Computed values

crystal & case & functional & remark & result \\
\hline
bare Ru(0001) & reaction SiMe2Cl2 → C2H5Cl2Si* + H* (by C-H scission; SiMe2Cl2 = dichlorodimethylsilane), 1.01 nm² cell & r2SCAN+rVV10 & this method missed its lab check on barriers & activation energy E_a referenced to the adsorbed state 0.44 eV; transition-state energy referenced to the reactants at infinite separation -0.46 eV \\
clean α-Al2O3(0001) surface & C atom (bonded to H, O and 2 C; one of 4 alike) of intact adsorbed Ti(OiPr)4, surface coverage 0.73 nm⁻² & r2SCAN ΔSCF on r2SCAN+rVV10 geometries & its lab check passed, but had no case like this & C 1s XPS peak position on a binding-energy scale zeroed at the adsorbate-free surface's vacuum level and calibrated with one measured line 291.51 eV \\
gas-phase reaction SnH(NMe2)3 → Sn(NMe2)3 + H & - & a collision-limit estimate on PBE0-D3(BJ) & not checked against measurements & log10 of an upper bound on the high-pressure rate constant in s⁻¹ at 200 °C -12.6; log10 of an upper bound on the high-pressure rate constant in s⁻¹ at 300 °C -7.5; log10 of an upper bound on the high-pressure rate constant in s⁻¹ at 400 °C -3.9 \\
HCHO adsorbed on the TiSi2 (131) facet terminated by silicon and titanium (C54 structure, a axis shortest, c axis longest) & - & optB88-vdW//rev-vdW-DF2 & the same calculation in rev-vdW-DF2 missed its lab check on binding energies & adsorption Gibbs free energy ΔG_ads(T, p) at T = 200 °C and p = 10 Pa, harmonic approximation -1.03 eV; adsorption Gibbs free energy ΔG_ads(T, p) at T = 300 °C and p = 10 Pa, harmonic approximation -0.77 eV; adsorption Gibbs free energy ΔG_ads(T, p) at T = 400 °C and p = 10 Pa, harmonic approximation -0.51 eV \\
amorphous InGaZnO4 of low density (4.75 g/cm³) & 8 O atoms (those within 4 Å of the defect) at an O vacancy holding one H (charge -1; as H on metal; the missing O was bonded to 2 Ga and 1 Zn; nearest metals Zn at 1.7 Å, Ga at 1.7 Å, Ga at 2.9 Å, Ga at 3.5 Å and In at 3.8 Å) & r2SCAN & not checked against measurements; a learned potential made the glass; metals trap two of the electrons, and in HSE06 such forms are almost never as stable as charge +1; without the cell's charged background, about 0.2 eV higher per unit of positive charge & mean O 1s binding energy shift in the initial-state approximation, relative to the same atoms without the defect -0.05 eV \\
InF3(01-12) & ligand transfer F* + GeCl4 → Cl* + GeFCl3, which hands Cl to a top In atom (originally bonded to 6 F), 1.17 nm² cell & ωB97M-V//r2SCAN+rVV10 & r2SCAN+rVV10 missed its lab check on barriers & activation energy E_a, referenced to the adsorbed state 0.30 eV; energy of the TS referenced to the separated reactants -0.17 eV; reverse barrier height referenced to the adsorbed products 0.44 eV; E_a,overall (largest rise from any state to a later one, incl. desorption) 0.37 eV \\
the gas-phase ion-pair formation e⁻ + Rh(CO)(PF3) → Rh(CO)⁺ + PF3⁻ + e⁻ & - & ωB97M-V//ωB97X-D3(BJ) & not checked against measurements; unsure, as CCSD(T) disagrees & minimum energy thermochemically required for the reaction at 0 K 9.38 eV \\
Ta(CH3O)2_ad + H_ad → Ta(CH3O)_ad + CH3OH_ad on TaN(10-11) (ε phase, N-terminated) & - & rev-vdW-DF2 & the saddle is only one stage's, and another may be higher; DFT didn't follow the whole path & r(Ta···O) of the scissile bond in the transition structure 3.58 Å; transition-state O–H distance for the bond being formed 0.99 Å; imaginary frequency of the transition state (magnitude, rigid slab) 48 cm⁻¹; Bader charge on the adsorbate in the transition state (net) 0.80 e; ΔZPE‡ (forward) 0.05 eV \\
O-adsorbed Cu(111) (θ = 13.7 O/nm², initially adsorbate-free surface) & reaction O(g) → O(surface), surface unit cell of 0.66 nm² & RPBE//r2SCAN+rVV10 & r2SCAN+rVV10 missed its lab check; a rebuilt layer, which a real surface needn't reach & mean ΔE_rxn from zero up to this coverage -3.88 eV \\
bixbyite dysprosium sesquioxide & B substituting for Dy, 8a site, CN = 6 (O), d_avg = 2.28 Å & HSE06 & this charge state isn't settled & B–O nearest-neighbour bond length for charge 0 1.39 Å; displacement of B from the lattice site in charge state 0 1.19 Å; B–O nearest-neighbour bond length for charge -1 1.38 Å; displacement of B from the lattice site in charge state -1 1.20 Å \\
gaseous CuCl(OH) & name: chloro(hydroxo)copper & ωB97M-V//ωB97X-D3(BJ) & a ground state's spin is unsure & change in cation energy upon geometry optimization from the neutral structure -0.03 eV \\
NH on the Al/Rh-terminated (110) surface of RhAl & - & rev-vdW-DF2 & - & shortest N–Al bond length between adsorbate and surface 1.89 Å; shortest N–Rh bond length between adsorbate and surface 2.34 Å; N-H bond length of the adsorbed species 1.03 Å \\